When C<sub>5</sub>Ta<sub>4</sub>V (R-3m, No. 166) ((0001) biaxial strain, ε = +2%) is calculated with PBE, the relative change in the (0001) interplanar spacing is -1.512 %.
When BaI<sub>3</sub>K (R-3, No. 148) is calculated with PBE, the m<sub>e</sub>* is 0.35 mₑ.
When HfO<sub>4</sub>Si (C2/m, No. 12) is calculated with PBEsol, the average of the 6 shortest interatomic distances from the Si site is 1.920 Å.
We ran PBE on ordered Cd<sub>0.5</sub>Zn<sub>0.5</sub>Se<sub>0.5</sub>Te<sub>0.5</sub> (R3m, No. 160) ((0001) biaxial strain, ε = +0.8%) and found that its lowest optical-branch frequency at the BZ center (negative for an imaginary mode) is 39.44 cm^-1.